Calculated properties

When Sc3Mg2In3 in Immm is calculated with r2SCAN, the states at the Fermi level is 0.55 per eV per atom.
When Hf2Ti2C3 in C2/m is calculated with r2SCAN, the unscreened plasma energy of free electrons is 3.58 eV, the least unscreened plasma energy over polarisations is 2.30 eV, the sunlight absorbed by an opaque piece is 53 %, the daylight through a 10 nm film is 31 % and the mean interband ε2 from 800 to 2500 nm is 18.